Simulation summary

## pristine (111) facet of Pt, ordered monolayer of the alkyne C12H5F17 (R-C≡CH → RCC* + ½ H2, R = 1H,1H,2H,2H-perfluorodecyl), coverage 3.75 molecules nm⁻², 1 per surface cell
rev-vdW-DF2 results
tail gauche bond count: 0 per cell
average number of bonds formed with the substrate: 4 per molecule
average C–Pt bond length (molecule–surface): 2.08 Å

## hexagonal La₂O₃, clean (0001) surface, ordered monolayer of the alcohol C10H5F17O (R-OH → RO* + H*, R = 1H,1H,2H,2H-perfluorodecyl, H* on a surface anion), coverage 2.99 molecules nm⁻², 2 per surface cell
rev-vdW-DF2 results
remark: includes a rearrangement of the surface
tail gauche bond count: 0 per cell
average number of bonds formed with the substrate: 3.5 per molecule
average O–La bond length (molecule–surface): 2.66 Å
bond distance between the adsorbate F and the surface La: 3.03 Å

## pristine (111) facet of Al, ordered monolayer of the thiol C12H26S (R-SH → RS* + ½ H2, R = dodecyl), coverage 3.63 molecules nm⁻², 1 per surface cell
rev-vdW-DF2 results
tail gauche bond count: 0 per cell
average number of bonds formed with the substrate: 2 per molecule
average S–Al bond length (molecule–surface): 2.45 Å

## pristine (111) facet of Ag, ordered monolayer of the carboxylic acid C12H24O3 (R-COOH → RCOO* + ½ H2, R = 11-hydroxyundecyl), coverage 4.63 molecules nm⁻², 1 per surface cell
rev-vdW-DF2 results
tail gauche bond count: 0 per cell
average number of bonds formed with the substrate: 3 per molecule
average O–Ag bond length (molecule–surface): 2.36 Å